First-principles data

When the Ca_Al–Cl_O pair in corundum (aluminium oxide) (net charge +2, spin quantum number 1, approx. C1 local symmetry) is calculated with r2SCAN on HSE06 geometries, the total net spin on aluminum atoms is -0.03 electrons, the total net spin on calcium atoms is 0.03 electrons, the total net spin on chlorine atoms is 0.01 electrons and the total net spin on oxygen atoms is 1.99 electrons.

We ran r2SCAN on HSE06 geometries on Cd_Al in wurtzite aluminum nitride (net charge +1, spin quantum number 1, approx. C1 local symmetry) and found that its total net spin on aluminum atoms is 0.00 electrons, its total net spin on cadmium atoms is 0.11 electrons and its total net spin on nitrogen atoms is 1.89 electrons.